First-principles data

Crystal & Theory & Minimum adsorbate–surface B–Rh distance [Å] & Minimum adsorbate–surface C–Rh distance [Å] & Minimum adsorbate–surface O–Rh distance [Å] & Internal B-O bond length of the adsorbate [Å] & Length of the longest O-C bond within the adsorbed species [Å] & Largest C-C bond length inside the adsorbate [Å] \\
\hline
BOC(CF$_3$)(CHC(CF$_3$)(O)) surface species on Rh(100) & rev-vdW-DF2 & 2.13 & 2.08 & 2.07 & 1.40 & 1.41 & 1.54 \\